compound & space group & system & functional & remark & result \\
\hline
α-Al2O3 & R-3c & Si on Al's site next to a vacancy of O, charge +1, atom: Al with 5 O at 1.85 to 1.96 Å, 1.9 Å from the defect & PBEsol ΔSCF on r²SCAN geometries & such values missed their lab check, which had only other elements & Al 2p core-level binding energy shift from the defect-free crystal 0.22 eV \\
wurtzite AlN & P6$_{3}$mc & oxygen–boron complex ($\mathrm{O_{N}}$–$\mathrm{B_{Al}}$), charge -1, atom: Al with 1 O at 1.83 Å and 3 N at 1.87 to 1.88 Å, 1.8 Å from the defect & r²SCAN ΔSCF & such values missed their lab check, which had only other elements & Al 2p core-level binding energy shift from the defect-free crystal 0.01 eV; initial-state term of ΔE$_{B}$(Al 2p) (defective minus perfect crystal) -0.09 eV; final-state contribution to the Al 2p core-level shift relative to the perfect crystal 0.10 eV \\